Simulation summary

Ti2OS2 (P-6m2); PBEsol; electronic DOS in a window of about ±0.2 eV centered on the Fermi energy 0.935 states/eV per atom
ordered Cd0.5Zn0.5O (Pmn21), iron-for-zinc substitution (Fe_Zn), 1 in 8; PBEsol (remark: doubtful: the moment doesn't fit the electron count, so bands are partly filled on this k-mesh); total spin magnetic moment of the cell 4.963 Bohr magnetons; maximum site-projected spin moment 3.477 Bohr magnetons
FeB-type HfSi (Pnma); r2SCAN; electronic DOS in a window of about ±0.2 eV centered on the Fermi energy 0.199 states/eV per atom
SnVSe4 (P2/m), 2D sheet, 1 layer; PBE+D3(BJ); workfunction 5.4 eV
ZrHf5N6 (C2/m), neutral antisite zirconium on the hafnium sublattice (Zr_Hf) (site 1 of 3), 36-atom cell; PBE; electronic DOS in a window of about ±0.4 eV centered on the Fermi energy 0.288 states/eV per atom
Al4PAs3 (I-42m); MACE-MPA-0 (machine-learned potential); mean atomic volume 23 Å³ per atom
Ag2Sc (I4/mmm), (001) face, 13.5 Å film; PBE; electronic DOS in a window of about ±0.2 eV centered on the Fermi energy 0.792 states/eV per atom
InNaF4 (R-3m); LDA (remark: doubtful); directionally averaged hole effective mass (harmonic mean) 4.866 m_e
ordered Zr0.5Hf0.5C (R-3m); PBEsol; electronic DOS in a window of about ±0.2 eV centered on the Fermi energy 0.149 states/eV per atom
Ag2KSbTe4 (I-42m), (100) face, 11.0 Å film; PBEsol; average nearest-neighbor distance ⟨d_NN⟩ 2.808 angstrom; vertical distance between the film's topmost and bottommost nuclei 10.62 angstrom; shortest interatomic contact 2.678 angstrom
VNb3C2 (P3m1), (11-20) face, 4.6 Å film; r2SCAN; surface formation energy 3.1 J m-2
PdPtSi (F-43m), neutral vacant silicon site (Va_Si), 24-atom cell; PBE (remark: doubtful); electronic DOS in a window of about ±0.4 eV centered on the Fermi energy 0.302 states/eV per atom
Hf2Sn2Se3S5 (Cm), sheet, 1 layer; PBE (remark: doubtful); electron affinity 6.4 eV
Li2Fe2PAs (P4mm); PBE; electronic DOS in a window of about ±0.4 eV centered on the Fermi energy 0.534 states/eV per atom
NaLi3Cu4O4 (Imm2); HSE06+D4; computed band-gap energy 2.3 eV
NiPd2IrGe2 (P-4m2), (001) face, 6.4 Å film; PET-OMat-S (machine-learned potential); surface formation energy 1.1 J m-2